Formula	System	Method	Remark	Electric quadrupole interaction constant C_Q(⁶⁷Zn) [MHz]
a-InGaZnO4 at a low density of 4.75 g/cm³	Zn atom (bonded to 3 O; 3.21 Å from the defect) at an O vacancy (charge 0; the missing O was bonded to 1 In and 2 Ga; nearest metals Ga at 1.5 Å, In at 1.9 Å, Ga at 2.7 Å, Zn at 3.2 Å and Zn at 3.3 Å)	LAK on r²SCAN geometries	such values missed their lab check; a learned potential made the glass	52.7